DFT results

1. clean c-TaN(100), distorted, reaction MoO2(acac)2 → C10H13MoO6* + H* (by C-H scission, with the H going to the surface's N; MoO2(acac)2 = bis(acetylacetonato)dioxomolybdenum), supercell area of 1.54 nm²: r²SCAN+rVV10 (remark: crowded by its periodic images; other bonds change too; the ideal slab's distortion is peculiar to this cell) dTS(H–N) of the bond formed in the reaction 1.29 Å, dTS(C–H) of the bond cleaved in the reaction 1.44 Å, lower bound on ν_imag of the transition state 1369 cm-1